Simulation summary

We ran GGA-PBEsol on MoCo5 (Cmmm, no. 65) (under biaxial strain of +3% in the (100) plane, other dimensions fixed) and found that its net magnetic moment μ is 0.81 μ_B/atom.